Simulation summary

r²SCAN gives a neutral Ru-on-Ge antisite in LaNiRuGe2 (I-4m2) (25-atom cell) an average outward breathing displacement of the defect's nearest neighbours of -0.030 Å and a maximum change in position of a host atom of 0.087 Å. r²SCAN gives a neutral v(Y) center (site 3 of 3) in CaY3Ag4 (P4/mmm) (32 atoms per supercell) an average outward breathing displacement of the defect's nearest neighbours of 0.131 Å and a maximum change in position of a host atom of 0.134 Å. r²SCAN gives a neutral Ge vacancy (site 2 of 7) in Sn3Ge7Si2 (Cm) (36-atom cell) an average outward breathing displacement of the defect's nearest neighbours of -0.582 Å and a maximum change in position of a host atom of 2.125 Å. r²SCAN predicts that a neutral v(N) center (site 2 of 4) in NbW2AlN4 (Pm) (32 atoms per supercell) has an average outward breathing displacement of the defect's nearest neighbours of -0.110 Å and a maximum change in position of a host atom of 0.509 Å. PBEsol gives a neutral v(F) center in FrMnF3 (Pm-3m) (30 atoms per supercell) an average outward breathing displacement of the defect's nearest neighbours of 0.005 Å and a maximum change in position of a host atom of 0.136 Å. r²SCAN predicts that a neutral v(Cd) center (next to 1 Se and 3 Te) in Cd5SSeTe3 (Cm) (30 atoms per supercell) has an average outward breathing displacement of the defect's nearest neighbours of -0.276 Å and a maximum change in position of a host atom of 0.304 Å. r²SCAN gives a neutral v(Ti) center in Ba3ScTi2O9 (P-3m1) (30 atoms per supercell) an average outward breathing displacement of the defect's nearest neighbours of 0.305 Å and a maximum change in position of a host atom of 0.391 Å. r²SCAN gives a neutral v(Au) center in Nb6RhAu (Pm-3) (32 atoms per supercell) an average outward breathing displacement of the defect's nearest neighbours of -0.048 Å and a maximum change in position of a host atom of 0.051 Å.